{"formula": "orthorhombic ZrMg2O4", "sg": "Imma", "case": "+2% strain applied along the [010] axis", "xc": "DFT-PBE", "CBM effective mass [m_0]": 1.29}